Relaxed structures from a DFT study of these cases:
- Nb in place of one Si atom in the top plane of the Si/Ti-terminated C54-TiSi2(131) surface; axes a < b < c
- Nb in place of one Si atom 0.5 Å below the Si/Ti-terminated C54-TiSi2(131) surface; axes a < b < c
- Nb in place of one Si atom 2.8 Å below the Si/Ti-terminated C54-TiSi2(131) surface; axes a < b < c
- Nb in place of one Si atom 4.6 Å below the Si/Ti-terminated C54-TiSi2(131) surface; axes a < b < c

They can include metastable forms, forms that only their symmetry keeps from distorting, and reference structures, such as a clean host or a free molecule. Many lattices were held, and may come from another functional. Learned potentials proposed many of the starting structures, and made any amorphous part.

A slab (1 Nb, 39 Si and 20 Ti atoms), relaxed in rev-vdW-DF2 with the first 18 atoms held:
60
Lattice="8.3057 0 0 -4.139 8.8658 0 0 0 23.3" pbc="T T F"
Si -1.577 3.965 5.5
Si 1.216 3.954 5.54
Ti 3.972 3.96 5.52
Ti -2.25 8.393 5.52
Si 0.507 8.398 5.5
Si 3.299 8.387 5.54
Si 0.493 1.588 6.075
Si 3.285 1.577 6.115
Ti 6.042 1.582 6.095
Ti -0.18 6.015 6.095
Si 2.576 6.021 6.075
Si 5.368 6.01 6.115
Ti -0.194 3.316 7.821
Si 2.562 3.321 7.801
Si 5.355 3.31 7.841
Si -0.868 7.743 7.841
Ti 1.889 7.749 7.821
Si 4.646 7.754 7.801
Si 4.606 0.957 8.319
Si -1.614 5.388 8.328
Ti 1.863 0.942 8.363
Si 7.422 0.934 8.368
Si 1.201 5.364 8.384
Ti 3.949 5.373 8.369
Si 1.187 2.665 10.131
Ti 3.957 2.676 10.103
Si 6.718 2.665 10.088
Ti -2.262 7.103 10.125
Si 0.489 7.097 10.084
Si 3.269 7.096 10.136
Si 0.456 0.305 10.643
Si 3.277 0.299 10.689
Ti 6.006 0.288 10.682
Ti -0.21 4.733 10.703
Si 2.549 4.739 10.675
Si 5.346 4.725 10.689
Si 5.352 2.014 12.428
Si 2.539 2.053 12.355
Si 4.603 6.456 12.372
Ti -0.195 2.011 12.45
Ti 1.868 6.45 12.452
Si -0.903 6.459 12.493
Ti -2.337 8.537 12.909
Si -1.615 4.056 12.953
Ti 3.925 4.088 12.972
Si 0.441 8.513 12.956
Si 1.186 4.068 13.067
Si 3.292 8.484 13.066
Ti 3.947 1.443 14.628
Si 6.593 1.432 14.643
Ti -2.32 5.766 14.637
Si 3.274 5.798 14.731
Si 1.278 1.348 14.771
Si 0.399 5.813 14.76
Ti 1.849 7.888 15.223
Nb -1.088 7.952 15.212
Ti -0.267 3.397 15.255
Si 2.498 3.498 15.273
Si 5.243 3.504 15.297
Si 4.556 7.864 15.361

A slab (1 Nb, 39 Si and 20 Ti atoms), relaxed in rev-vdW-DF2 with the first 18 atoms held:
60
Lattice="8.3057 0 0 -4.139 8.8658 0 0 0 23.3" pbc="T T F"
Si -1.577 3.965 5.5
Si 1.216 3.954 5.54
Ti 3.972 3.96 5.52
Ti -2.25 8.393 5.52
Si 0.507 8.398 5.5
Si 3.299 8.387 5.54
Si 0.493 1.588 6.075
Si 3.285 1.577 6.115
Ti 6.042 1.582 6.095
Ti -0.18 6.015 6.095
Si 2.576 6.021 6.075
Si 5.368 6.01 6.115
Ti -0.194 3.316 7.821
Si 2.562 3.321 7.801
Si 5.355 3.31 7.841
Si -0.868 7.743 7.841
Ti 1.889 7.749 7.821
Si 4.646 7.754 7.801
Si 4.611 0.96 8.329
Si -1.618 5.391 8.312
Ti 1.867 0.939 8.367
Si 7.426 0.932 8.385
Si 1.201 5.364 8.387
Ti 3.945 5.374 8.367
Si 1.201 2.657 10.142
Ti 3.943 2.678 10.116
Si 6.699 2.665 10.077
Ti -2.263 7.102 10.108
Si 0.494 7.105 10.1
Si 3.272 7.088 10.142
Si 0.465 0.289 10.652
Si 3.26 0.306 10.704
Ti 6.029 0.291 10.714
Ti -0.208 4.716 10.663
Si 2.534 4.741 10.674
Si 5.329 4.729 10.668
Ti -0.252 2.05 12.365
Si -0.858 6.411 12.43
Si 4.63 6.45 12.392
Si 2.47 2.03 12.479
Si 5.318 2 12.459
Ti 1.909 6.478 12.488
Si -1.661 4.062 12.907
Ti -2.282 8.476 12.942
Ti 3.906 4.092 12.965
Si 0.439 8.502 12.956
Si 1.16 4.066 13.07
Si 3.359 8.535 13.114
Ti -2.236 5.742 14.626
Ti 3.932 1.397 14.659
Si 0.365 5.933 14.654
Nb 0.927 1.221 14.837
Si 6.56 1.501 14.775
Si 3.284 5.753 14.796
Ti -0.375 3.591 15.24
Ti 1.841 7.918 15.216
Si 2.446 3.423 15.261
Si 5.171 3.523 15.299
Si -1.096 8.035 15.304
Si 4.713 7.658 15.421

A slab (1 Nb, 39 Si and 20 Ti atoms), relaxed in rev-vdW-DF2 with the first 18 atoms held:
60
Lattice="8.3057 0 0 -4.139 8.8658 0 0 0 23.3" pbc="T T F"
Si -1.577 3.965 5.5
Si 1.216 3.954 5.54
Ti 3.972 3.96 5.52
Ti -2.25 8.393 5.52
Si 0.507 8.398 5.5
Si 3.299 8.387 5.54
Si 0.493 1.588 6.075
Si 3.285 1.577 6.115
Ti 6.042 1.582 6.095
Ti -0.18 6.015 6.095
Si 2.576 6.021 6.075
Si 5.368 6.01 6.115
Ti -0.194 3.316 7.821
Si 2.562 3.321 7.801
Si 5.355 3.31 7.841
Si -0.868 7.743 7.841
Ti 1.889 7.749 7.821
Si 4.646 7.754 7.801
Ti 1.859 0.942 8.346
Si 4.611 0.962 8.329
Si -1.624 5.378 8.306
Ti 3.946 5.374 8.344
Si 7.407 0.948 8.417
Si 1.204 5.364 8.374
Si 1.206 2.662 10.123
Ti 3.972 2.661 10.138
Ti -2.284 7.098 10.075
Si 0.468 7.1 10.08
Si 3.262 7.088 10.119
Si 6.656 2.655 10.252
Si 0.459 0.287 10.631
Ti -0.202 4.734 10.643
Si 3.234 0.299 10.672
Ti 5.993 0.259 10.694
Si 2.558 4.723 10.671
Si 5.325 4.731 10.666
Si 4.574 6.499 12.333
Ti -0.061 2.038 12.4
Si 2.715 1.993 12.426
Si -0.957 6.445 12.391
Ti 1.823 6.461 12.399
Si -1.584 4.127 12.841
Nb 5.654 1.825 13.048
Si 1.221 4.104 13.033
Ti 3.935 4.149 13.028
Ti -2.383 8.529 12.951
Si 0.273 8.461 12.966
Si 3.234 8.552 13.077
Ti -2.407 5.792 14.601
Si 0.27 5.834 14.642
Si 3.151 5.88 14.691
Si 1.1 1.35 14.781
Ti 3.799 1.288 14.871
Ti -0.389 3.4 15.086
Ti 1.665 7.923 15.142
Si 2.392 3.492 15.196
Si 4.489 7.907 15.238
Si 5.218 3.407 15.294
Si -1.115 7.829 15.28
Si 6.503 1.401 15.615

A slab (1 Nb, 39 Si and 20 Ti atoms), relaxed in rev-vdW-DF2 with the first 18 atoms held:
60
Lattice="8.3057 0 0 -4.139 8.8658 0 0 0 23.3" pbc="T T F"
Si -1.577 3.965 5.5
Si 1.216 3.954 5.54
Ti 3.972 3.96 5.52
Ti -2.25 8.393 5.52
Si 0.507 8.398 5.5
Si 3.299 8.387 5.54
Si 0.493 1.588 6.075
Si 3.285 1.577 6.115
Ti 6.042 1.582 6.095
Ti -0.18 6.015 6.095
Si 2.576 6.021 6.075
Si 5.368 6.01 6.115
Ti -0.194 3.316 7.821
Si 2.562 3.321 7.801
Si 5.355 3.31 7.841
Si -0.868 7.743 7.841
Ti 1.889 7.749 7.821
Si 4.646 7.754 7.801
Si 4.611 0.943 8.311
Si -1.627 5.395 8.318
Ti 1.872 0.943 8.384
Si 7.431 0.928 8.387
Si 1.196 5.359 8.386
Ti 3.953 5.366 8.384
Ti 3.886 2.723 10.028
Si 6.694 2.645 10.075
Ti -2.249 7.11 10.14
Si 0.486 7.09 10.105
Si 3.297 7.081 10.14
Si 1.17 2.679 10.155
Ti 6.056 0.233 10.667
Si 0.471 0.316 10.661
Si 3.319 0.337 10.74
Ti -0.242 4.743 10.704
Si 2.502 4.779 10.683
Si 5.31 4.716 10.773
Nb 5.222 2.151 12.302
Ti -0.172 2.095 12.436
Si 2.519 2.158 12.421
Si 4.642 6.562 12.409
Si -0.878 6.495 12.485
Ti 1.876 6.494 12.47
Si -1.591 4.187 13.04
Si 0.464 8.529 13.005
Ti -2.298 8.597 12.989
Si 3.256 8.577 13.043
Si 1.168 4.153 13.133
Ti 3.872 4.274 13.092
Si 6.57 1.509 14.595
Ti 3.911 1.446 14.677
Si 1.226 1.476 14.742
Ti -2.309 5.94 14.709
Si 0.346 5.944 14.772
Si 3.26 5.978 14.789
Si 5.323 3.529 15.185
Ti -0.261 3.506 15.303
Si 2.448 3.565 15.322
Si -3.712 8.046 15.283
Si -0.979 8.028 15.313
Ti 1.807 7.977 15.279

A slab (1 Nb, 39 Si and 20 Ti atoms), relaxed in rev-vdW-DF2 with the first 18 atoms held:
60
Lattice="8.3057 0 0 -4.139 8.8658 0 0 0 23.3" pbc="T T F"
Si -1.577 3.965 5.5
Si 1.216 3.954 5.54
Ti 3.972 3.96 5.52
Ti -2.25 8.393 5.52
Si 0.507 8.398 5.5
Si 3.299 8.387 5.54
Si 0.493 1.588 6.075
Si 3.285 1.577 6.115
Ti 6.042 1.582 6.095
Ti -0.18 6.015 6.095
Si 2.576 6.021 6.075
Si 5.368 6.01 6.115
Ti -0.194 3.316 7.821
Si 2.562 3.321 7.801
Si 5.355 3.31 7.841
Si -0.868 7.743 7.841
Ti 1.889 7.749 7.821
Si 4.646 7.754 7.801
Si 4.63 0.937 8.313
Si -1.601 5.427 8.316
Ti 3.901 5.394 8.274
Ti 1.867 0.936 8.368
Si 7.422 0.926 8.393
Si 1.189 5.362 8.396
Si 1.178 2.631 10.129
Ti 3.948 2.591 10.102
Si 6.753 2.594 10.137
Si 3.328 7.049 10.138
Si 0.487 7.102 10.087
Ti -2.235 7.176 10.12
Nb 5.28 4.758 10.518
Ti 6.039 0.239 10.707
Si 0.47 0.311 10.711
Si 3.282 0.287 10.729
Ti -0.167 4.704 10.68
Si 2.545 4.689 10.67
Si 5.347 2.026 12.424
Si 2.551 2.051 12.409
Si -0.91 6.449 12.427
Ti 1.867 6.48 12.428
Si 4.646 6.52 12.432
Ti -0.194 2.032 12.486
Si -1.672 4.095 12.898
Si 1.21 4.084 13.047
Ti 3.916 4.128 12.994
Si 0.452 8.511 12.974
Ti -2.28 8.565 13.014
Si 3.3 8.5 13.084
Ti 3.941 1.402 14.666
Si 6.57 1.448 14.688
Ti -2.273 5.84 14.671
Si 0.373 5.888 14.682
Si 3.308 5.891 14.701
Si 1.227 1.423 14.764
Ti -0.281 3.47 15.198
Si 2.539 3.525 15.233
Ti 1.811 7.901 15.244
Si 5.266 3.523 15.281
Si -3.678 7.957 15.316
Si -0.961 7.954 15.303

A slab (1 Nb, 39 Si and 20 Ti atoms), relaxed in rev-vdW-DF2 with the first 18 atoms held:
60
Lattice="8.3057 0 0 -4.139 8.8658 0 0 0 23.3" pbc="T T F"
Si -1.577 3.965 5.5
Si 1.216 3.954 5.54
Ti 3.972 3.96 5.52
Ti -2.25 8.393 5.52
Si 0.507 8.398 5.5
Si 3.299 8.387 5.54
Si 0.493 1.588 6.075
Si 3.285 1.577 6.115
Ti 6.042 1.582 6.095
Ti -0.18 6.015 6.095
Si 2.576 6.021 6.075
Si 5.368 6.01 6.115
Ti -0.194 3.316 7.821
Si 2.562 3.321 7.801
Si 5.355 3.31 7.841
Si -0.868 7.743 7.841
Ti 1.889 7.749 7.821
Si 4.646 7.754 7.801
Si 4.605 0.958 8.314
Ti 3.946 5.38 8.343
Ti 1.859 0.942 8.358
Si 7.401 0.951 8.404
Si -1.652 5.329 8.43
Si 1.205 5.364 8.395
Si 0.466 7.115 10.05
Ti -2.246 7.179 10.016
Si 1.166 2.638 10.135
Ti 3.945 2.659 10.133
Si 6.57 2.807 10.176
Si 3.327 7.096 10.183
Si 0.433 0.315 10.648
Si 3.243 0.305 10.686
Ti 5.989 0.288 10.667
Ti -0.171 4.719 10.709
Si 2.551 4.678 10.666
Nb 5.056 5.341 11.444
Si 2.483 1.943 12.411
Si -0.95 6.402 12.433
Ti 1.725 6.401 12.356
Ti -0.22 1.963 12.475
Si 5.262 1.951 12.456
Ti -2.43 8.395 12.936
Si 3.021 8.593 12.934
Si -1.68 3.918 13.012
Si 0.352 8.463 12.97
Si 1.189 3.981 13.097
Ti 3.824 3.937 13.246
Si 3.989 6.55 13.496
Si 1.195 1.242 14.728
Ti 3.885 1.313 14.72
Ti -2.303 5.665 14.726
Si 0.329 5.719 14.678
Si 6.57 1.244 14.811
Ti -0.332 3.326 15.221
Ti 1.856 7.673 15.184
Si -0.955 7.823 15.233
Si 2.316 3.357 15.368
Si 5.252 3.371 15.446
Si -3.632 7.824 15.48
Si 3.492 5.526 15.644
